Simulation summary

## interstitial O near the interface of amorphous HfO2 on amorphous InGaZn4O7, 1.6 Å into the amorphous HfO2 from interface 2, bonded to 1 O at charge +2, bonded to 1 Hf + 1 In + 2 Zn at charge -2, Fermi level at the VBM of amorphous InGaZn4O7, against O2 molecules
HISS results
remark: one site in one model; the defect moves or rebonds away from this site; its depth differs with its charge; not checked against measurements
formation energy (charge -1): 3.34 eV
formation energy (charge -2): 5.77 eV

## CaMgSi2O6 glass, reaction Si-O + HF → Si-F + H-O of one molecule with one Si-O bond, 3 typical bonds, averaged
r2SCAN on r2SCAN+rVV10 geometries results
remark: the same calculation in r2SCAN+rVV10 missed its lab check on reaction energies; a learned potential made the glass; the search is unsure in glasses with a metal; many such bonds gave no path
reaction energy (from the free gas and the empty glass, negative if favourable): 0.02 eV

## hafnon (hafnium(IV) silicate), substitutional La on the Hf site, charge +1, spin 1, about C1 symmetry, nucleus: O with 1 Si at 1.66 Å and 2 Hf at 2.19 to 2.29 Å, 2.25 Å from the atom with the most spin
PBEsol on HSE06 geometries results
remark: the defect's images may have set the spin's place; the sign means little, as η is near 1
quadrupole coupling eQVzz/h of ¹⁷O: 3.47 MHz

## hydroxylated monoclinic HfO2(001) surface (7.6 bridging OH/nm²), Hf atom (in Cl2HHfO; bonded to O and 2 Cl, and to 3 O of the surface) of the adsorbed product of the step O-HfCl3* + H2O → O-HfCl2(OH)* + HCl (earlier: HfCl4 binds at O-H and loses Cl as HCl), coverage 0.95 × 10¹⁴ cm⁻²
PBEsol ΔSCF on r2SCAN+rVV10 geometries results
remark: its lab check passed, but had no case like this; its calibration, in a metal, may not carry over; the product may have lower forms; less sure for a transition metal in a compound
core-level Hf 4f7/2 binding energy (from the vacuum level of the adsorbate-free surface, calibrated to one measured line): 21.46 eV